{"formula": "ScZrRh2", "sg": "Fm-3m", "xc": "rev-vdW-DF2", "density of states within about 0.2 eV of the Fermi level [states/eV per atom]": 0.796, "mean Fermi velocity [10⁵ m/s]": 4.133}
{"formula": "ScSn3", "sg": "P63/mmc", "xc": "DFT-r2SCAN", "computed band gap [eV]": 0.0}
{"formula": "LiFeO3", "sg": "P1", "case": "neutral v_O defect (site 6 of 6), 30-atom supercell, referenced to the pure elements", "xc": "DFT-PBEsol", "remark": "not the ground state", "formation energy [eV]": 1.5}
{"formula": "TaWSe3Te", "sg": "Imm2", "case": "neutral Cu interstitial, 24-atom cell", "xc": "DFT (LDA)", "density of states within about 0.4 eV of the Fermi level [states/eV per atom]": 0.301}
{"formula": "AgHgSBr", "sg": "Pmma", "case": "P_S defect, 1 out of 8", "xc": "DFT-PBEsol", "computed widest gap near the Fermi level [eV]": 0.913, "computed gap between filled and empty levels [eV]": 0.000}
{"formula": "SiC", "sg": "Amm2", "case": "(0 1 0) slab, 15.7-Å-thick slab", "xc": "r2SCAN+rVV10", "surface energy [J/m2]": 2.7, "experimental value": "SiC (hexagonal, P63mc): mean surface energy 3 J/m²"}
{"formula": "LiTiSi2O6 pyroxene", "case": "(0 0 1) slab, 5.0-Å-thick slab", "xc": "HSE12", "net magnetic moment [μB/atom]": 0.1}
{"formula": "Ba2PbF6", "sg": "Immm", "case": "(001) surface, 19.2 Å film", "xc": "DFT-PBEsol", "surface energy [J/m2]": 0.5}